Formula; System; Method; Remark; Result
amorphous In-Ga-Zn oxide (In:Ga:Zn = 1:4:1); "O atom (neighbours Ga at 1.81 Å (which has 4 O), Ga at 1.84 Å (4 O), Ga at 2.01 Å (5 O); 2.26 Å from the defect) at an O vacancy holding one H (charge +1; as H on metal; the missing O was bonded to 3 Ga; nearest metals Ga at 1.8 Å, Ga at 2.0 Å, Ga at 2.1 Å, Ga at 2.8 Å and Ga at 3.4 Å)"; HSE06 ΔSCF on r²SCAN geometries; "not checked against measurements; a learned potential made the glass; without the cell's charged background, about 0.2 eV higher per unit of positive charge"; XPS chemical shift ΔEb of the O 1s level relative to its mean in the defect-free film 0.54 eV
amorphous mixed oxide of indium, gallium and zinc in the atomic proportions 1:3:2; "O atom (neighbours Ga at 1.89 Å (which has 4 O), Zn at 1.97 Å (4 O), Ga at 2.01 Å (5 O), In at 2.23 Å (5 O); 3.13 Å from the defect) at an O vacancy (charge +2; the missing O was bonded to 2 In and 1 Zn; nearest metals In at 2.2 Å, In at 2.5 Å, Zn at 2.7 Å, Ga at 3.4 Å and Ga at 3.5 Å)"; LAK ΔSCF on r²SCAN geometries; "not checked against measurements; a learned potential made the glass; includes a lasting rearrangement of the glass; without the cell's charged background, about 0.2 eV higher per unit of positive charge"; XPS chemical shift ΔEb of the O 1s level relative to its mean in the defect-free film 0.75 eV
amorphous InGaZnO4; "O atom (of a hydroxyl; neighbours Ga at 1.89 Å (which has 4 O), In at 2.25 Å (6 O); H at 0.984 Å; 0.98 Å from the defect) at interstitial H (charge -1; as a hydroxyl; nearest metals Ga at 2.5 Å, In at 2.7 Å, In at 2.9 Å, In at 2.9 Å and Zn at 3.0 Å)"; r²SCAN ΔSCF; "a learned potential made the glass; it may ionize in a larger cell; metals trap two of the electrons, and in HSE06 such forms are almost never as stable as charge +1; includes a lasting rearrangement of the glass; without the cell's charged background, about 0.2 eV higher per unit of positive charge"; XPS chemical shift ΔEb of the O 1s level relative to its mean in the defect-free film 1.11 eV
HfSiO4 on (001)-oriented Si; "O atom (bonded to 2 Si at 1.61 to 1.64 Å with an angle of 134°; 0.8 Å into the amorphous HfSiO4 from the interface) in a stack"; r²SCAN ΔSCF on HSE06 geometries; "atoms' shifts narrowly missed their lab check; one small model of the interface"; O 1s core-level shift with respect to the mean binding energy in the a-HfSiO4 interior 0.56 eV
adsorbate-free Al(111); O atom (bonded to H and C, and to Al of the surface) of intact adsorbed acetic acid, θ = 0.91 nm⁻²; PBEsol ΔSCF on r²SCAN+rVV10 geometries; not checked against measurements; oxygen 1s binding energy plus the work function of the adsorbate-free surface, relative to the 1s binding energy of oxygen bonded to hydrogen and carbon in AcOH vapor -2.87 eV
Al2O3 on In-terminated InAs(001); "O atom (bonded to 3 Al at 1.76 to 2.08 Å; 5.2 Å into the amorphous Al2O3 from the interface) in a stack"; PBEsol ΔSCF on HSE06 geometries; "atoms' shifts narrowly missed their lab check; one small model of the interface"; "O 1s core-level shift with respect to the mean binding energy in the a-Al2O3 interior -0.76 eV; initial-state ΔBE(O 1s) vs. mean line in the a-Al2O3 interior -0.61 eV; final-state part of the O 1s CLS (vs. a-Al2O3 interior mean) -0.15 eV"
amorphous Al2O3/monolayer MoS2 stack; "O atom (bonded to 4 Al at 1.87 to 2.25 Å; 3.1 Å into the amorphous Al2O3 from the interface) in a stack"; PBEsol ΔSCF on HSE06+D3(BJ) geometries; "atoms' shifts narrowly missed their lab check; one small model of the interface"; "O 1s core-level shift with respect to the mean binding energy in the a-Al2O3 interior -0.43 eV; initial-state ΔBE(O 1s) vs. mean line in the a-Al2O3 interior -0.05 eV; final-state part of the O 1s CLS (vs. a-Al2O3 interior mean) -0.38 eV"
amorphous HfO2 on amorphous InGa3Zn2O8; "O atom (bonded to 2 Ga at 1.94 to 2.15 Å, 1 Zn at 1.98 Å and 1 In at 2.21 Å; 2.3 Å from the defect's centre; 4.7 Å into the amorphous InGa3Zn2O8 from the interface) at an O vacancy (charge +2; 4.1 Å into the amorphous InGa3Zn2O8 from the interface) in a stack"; HSE06 ΔSCF; "atoms' shifts narrowly missed their lab check; one small model of the interface; includes a wider rearrangement of the stack; atoms move off their sites"; O 1s core-level shift relative to the same atom in the defect-free structure 1.07 eV